Within PBEsol on HSE06 bands+SOC, wurtzite beryllium sulphide (under 8 GPa) is found to have a hole mobility at 300 K averaged over x, y and z of 244.4 cm² V⁻¹ s⁻¹, a hole mobility in the ab plane at 300 K of 278.5 cm² V⁻¹ s⁻¹ and a hole mobility μ$_{h}$ along [001] at 300 K of 176.2 cm² V⁻¹ s⁻¹.

B2AsSb (R3m) was studied in PBEsol on HSE06 bands+SOC (remark: doubtful), where its hole mobility at 300 K averaged over x, y and z equals 3576 cm² V⁻¹ s⁻¹, its hole mobility μ$_{h}$ along [001] at 300 K equals 1385 cm² V⁻¹ s⁻¹ and its hole mobility perpendicular to the strained plane at 300 K equals 1385 cm² V⁻¹ s⁻¹.

Within PBEsol on HSE06 bands+SOC, ordered Sn$_{0.5}$Ge$_{0.25}$Si$_{0.25}$ (P$\bar{4}$m2) (remark: doubtful) is found to have a hole mobility at 300 K averaged over x, y and z of 1590 cm² V⁻¹ s⁻¹ and a hole mobility μ$_{h}$ along [001] at 300 K of 1756 cm² V⁻¹ s⁻¹.

Measurements on unstrained InN (wurtzite, P63mc) find a hole mobility of 30 cm²/(V s) (300 K). Within PBEsol on HSE06 bands+SOC, cubic indium(III) nitride (uniaxial strain ∥ [110]: +1%) (remark: doubtful) is found to have a hole mobility at 300 K averaged over x, y and z of 111.9 cm² V⁻¹ s⁻¹, a hole mobility along the stress direction at 300 K of 85.23 cm² V⁻¹ s⁻¹ and an average hole mobility perpendicular to the stress at 300 K of 125.2 cm² V⁻¹ s⁻¹.

ordered Si$_{0.5}$Ge$_{0.5}$ (P$\bar{6}$m2) (under biaxial strain of +1% in the (0001) plane) was studied in PBEsol on HSE06 bands+SOC (remark: doubtful), where its hole mobility at 300 K averaged over x, y and z equals 3505 cm² V⁻¹ s⁻¹ and its mean μ$_{p}$ within the strained plane at T = 300 K equals 4405 cm² V⁻¹ s⁻¹.

half-Heusler TiIrSb (F$\bar{4}$3m) was studied in PBEsol on HSE06 bands+SOC, where its hole mobility at 300 K averaged over x, y and z equals 86.50 cm² V⁻¹ s⁻¹, its hole mobility along the stress direction at 300 K equals 86.50 cm² V⁻¹ s⁻¹ and its average hole mobility perpendicular to the stress at 300 K equals 86.50 cm² V⁻¹ s⁻¹.

In experiments on BN (cubic, F-43m), the hole mobility is 500 cm²/(V s) (300 K, p-type, acceptor concentration 5e18 cm-3). Within PBEsol on HSE06 bands+SOC, r-boron nitride (R3m) (under biaxial strain of +2% in the (0001) plane) is found to have a hole mobility at 300 K averaged over x, y and z of 121.0 cm² V⁻¹ s⁻¹, a mean μ$_{p}$ within the strained plane at T = 300 K of 168.2 cm² V⁻¹ s⁻¹ and a hole mobility perpendicular to the strained plane at 300 K of 26.51 cm² V⁻¹ s⁻¹.

Ga$_{3}$P$_{2}$As (I$\bar{4}$m2) (under biaxial strain of -1% in the (001) plane) was studied in PBEsol on HSE06 bands+SOC, where its hole mobility at 300 K averaged over x, y and z equals 503.1 cm² V⁻¹ s⁻¹, its mean μ$_{p}$ within the strained plane at T = 300 K equals 557.6 cm² V⁻¹ s⁻¹ and its hole mobility perpendicular to the strained plane at 300 K equals 394.0 cm² V⁻¹ s⁻¹.

ordered In$_{0.5}$Ga$_{0.5}$S (R3m) (under biaxial strain of -3% in the (0001) plane) was studied in PBEsol on HSE06 bands+SOC, where its hole mobility at 300 K averaged over x, y and z equals 39.79 cm² V⁻¹ s⁻¹, its mean μ$_{p}$ within the strained plane at T = 300 K equals 7.654 cm² V⁻¹ s⁻¹ and its hole mobility perpendicular to the strained plane at 300 K equals 104.1 cm² V⁻¹ s⁻¹.

In the lab, Ga0.5Al0.5N (alloy, wurtzite, P63mc) shows a hole mobility of 2.7 cm²/(V s) (film, 2.2e+17 carriers per cm³, p-type, Mg-doped, on AlN/sapphire template). ordered Ga$_{0.5}$Al$_{0.5}$N (P$\bar{4}$m2) (under biaxial strain of -0.8% in the (001) plane) was studied in PBEsol on HSE06 bands+SOC (remark: doubtful), where its hole mobility at 300 K averaged over x, y and z equals 56.19 cm² V⁻¹ s⁻¹, its mean μ$_{p}$ within the strained plane at T = 300 K equals 65.24 cm² V⁻¹ s⁻¹ and its hole mobility perpendicular to the strained plane at 300 K equals 38.08 cm² V⁻¹ s⁻¹.

NbRhGe (F$\bar{4}$3m) (uniaxial strain ∥ [110]: +1%) was studied in PBEsol on HSE06 bands+SOC, where its hole mobility at 300 K averaged over x, y and z equals 286.1 cm² V⁻¹ s⁻¹, its hole mobility along the stress direction at 300 K equals 350.5 cm² V⁻¹ s⁻¹ and its average hole mobility perpendicular to the stress at 300 K equals 253.9 cm² V⁻¹ s⁻¹.

Within PBEsol on HSE06 bands+SOC, KPd$_{2}$H (Fd$\bar{3}$m) is found to have a hole mobility at 300 K averaged over x, y and z of 26.18 cm² V⁻¹ s⁻¹.